Within r²SCAN, Ni6Ca2BP in R-3m is found to have a ⟨q_Bader⟩(Ca) of 1.36 e, a ⟨q_Bader⟩(Ni) of -0.24 e, a ⟨q_Bader⟩(B) of -0.47 e and a ⟨q_Bader⟩(P) of -0.78 e.
Within r²SCAN, FeCoNiAl in F-43m is found to have a ⟨q_Bader⟩(Fe) of 0.31 e, a ⟨q_Bader⟩(Co) of -0.98 e, a ⟨q_Bader⟩(Ni) of -1.17 e and a ⟨q_Bader⟩(Al) of 1.83 e.
MgAg3Zn2 in P4/mmm was studied in r²SCAN, where its ⟨q_Bader⟩(Mg) equals 1.57 e, its ⟨q_Bader⟩(Ag) equals -0.70 e and its ⟨q_Bader⟩(Zn) equals 0.27 e.
LiFrTe in P4/nmm was studied in r2SCAN+rVV10, where its ⟨q_Bader⟩(Fr) equals 0.72 e, its ⟨q_Bader⟩(Li) equals 0.88 e and its ⟨q_Bader⟩(Te) equals -1.60 e.
Within r²SCAN, MnCuAl2 in P4/mmm is found to have a ⟨q_Bader⟩(Mn) of -0.54 e, a ⟨q_Bader⟩(Cu) of -1.38 e and a ⟨q_Bader⟩(Al) of 0.96 e.
Within r2SCAN+rVV10, Cd2GeBr6 in P-31m is found to have a ⟨q_Bader⟩(Cd) of 1.08 e, a ⟨q_Bader⟩(Ge) of 1.00 e and a ⟨q_Bader⟩(Br) of -0.53 e.
Within r²SCAN, Co5Hf4Sc in P4/mmm is found to have a ⟨q_Bader⟩(Sc) of 1.47 e, a ⟨q_Bader⟩(Hf) of 1.38 e and a ⟨q_Bader⟩(Co) of -1.40 e.
Within r²SCAN, Au3YCa in Cmcm is found to have a ⟨q_Bader⟩(Ca) of 1.37 e, a ⟨q_Bader⟩(Y) of 1.85 e and a ⟨q_Bader⟩(Au) of -1.08 e.
Within r²SCAN, MnLa2N3 in P1 is found to have a ⟨q_Bader⟩(La) of 1.81 e, a ⟨q_Bader⟩(Mn) of 1.27 e and a ⟨q_Bader⟩(N) of -1.63 e.
C2H12Fe2N2O10P2 in P21/c was studied in r2SCAN+U+rVV10, where its ⟨q_Bader⟩(N) equals -1.18 e, its ⟨q_Bader⟩(H) equals 0.39 e, its ⟨q_Bader⟩(Fe) equals 2.01 e, its ⟨q_Bader⟩(C) equals 0.31 e, its ⟨q_Bader⟩(P) equals 3.87 e and its ⟨q_Bader⟩(O) equals -1.46 e.
Within r²SCAN, Ir3RhFe4 in Pmmm is found to have a ⟨q_Bader⟩(Fe) of 0.81 e, a ⟨q_Bader⟩(Rh) of -0.59 e and a ⟨q_Bader⟩(Ir) of -0.88 e.
Within r²SCAN, AgYCaSe2S in Cmcm is found to have a ⟨q_Bader⟩(Ag) of 0.14 e, a ⟨q_Bader⟩(Ca) of 1.56 e, a ⟨q_Bader⟩(Y) of 1.97 e, a ⟨q_Bader⟩(Se) of -1.21 e and a ⟨q_Bader⟩(S) of -1.24 e.
KRb3Cs4Br8 in R-3m was studied in r2SCAN+rVV10, where its ⟨q_Bader⟩(Cs) equals 0.83 e, its ⟨q_Bader⟩(Rb) equals 0.84 e, its ⟨q_Bader⟩(K) equals 0.85 e and its ⟨q_Bader⟩(Br) equals -0.84 e.
Within r²SCAN, Sc2Ir in Fd-3m is found to have a ⟨q_Bader⟩(Sc) of 1.36 e and a ⟨q_Bader⟩(Ir) of -2.52 e.
Al2Y3Ge4 in P-1 was studied in r²SCAN, where its ⟨q_Bader⟩(Y) equals 1.56 e, its ⟨q_Bader⟩(Al) equals 1.32 e and its ⟨q_Bader⟩(Ge) equals -1.83 e.
Within r2SCAN+rVV10, SrSnSe3 in P21/c is found to have a ⟨q_Bader⟩(Sr) of 1.56 e, a ⟨q_Bader⟩(Sn) of 1.32 e and a ⟨q_Bader⟩(Se) of -0.96 e.
Within r²SCAN, tellurium dioxide in Fdd2 is found to have a ⟨q_Bader⟩(Te) of 2.41 e and a ⟨q_Bader⟩(O) of -1.20 e.
Cs3V5O14 in P31m was studied in r²SCAN, where its ⟨q_Bader⟩(Cs) equals 0.91 e, its ⟨q_Bader⟩(V) equals 2.29 e and its ⟨q_Bader⟩(O) equals -1.01 e.
Within r2SCAN+rVV10, ScKP2Se7 in C2 is found to have a ⟨q_Bader⟩(K) of 0.86 e, a ⟨q_Bader⟩(Sc) of 1.79 e, a ⟨q_Bader⟩(P) of 0.51 e and a ⟨q_Bader⟩(Se) of -0.52 e.
Within r²SCAN, In2AuLa6 in P-62m is found to have a ⟨q_Bader⟩(La) of 0.86 e, a ⟨q_Bader⟩(Au) of -1.97 e and a ⟨q_Bader⟩(In) of -1.59 e.
ZnRhNiZr in F-43m was studied in r²SCAN, where its ⟨q_Bader⟩(Zr) equals 1.63 e, its ⟨q_Bader⟩(Ni) equals -0.56 e, its ⟨q_Bader⟩(Rh) equals -1.18 e and its ⟨q_Bader⟩(Zn) equals 0.11 e.
Within r²SCAN, AgY2 in Cmcm is found to have a ⟨q_Bader⟩(Ag) of -1.83 e.
Mo2SmCsO8 in P-3m1 was studied in r²SCAN, where its ⟨q_Bader⟩(Cs) equals 0.91 e, its ⟨q_Bader⟩(Sm) equals 2.33 e, its ⟨q_Bader⟩(Mo) equals 2.73 e and its ⟨q_Bader⟩(O) equals -1.09 e.
Within r²SCAN, Zn6Ti2Sc in P6/mmm is found to have a ⟨q_Bader⟩(Sc) of 1.46 e, a ⟨q_Bader⟩(Ti) of 1.21 e and a ⟨q_Bader⟩(Zn) of -0.65 e.